Simulation summary

According to r2SCAN, Pd4Pt7In [P-1] has a ħω_p of 3.77 eV, an rms Fermi velocity ⟨v_F²⟩^(1/2) of 2.52 ×10⁵ m/s, a product of resistivity and mean free path of 10.6 ×10⁻¹⁶ Ω m², a min. plasma freq. of 3.38 eV, a max. plasma freq. of 4.29 eV and a resistivity–mean free path product along the best axis of 8.55 ×10⁻¹⁶ Ω m².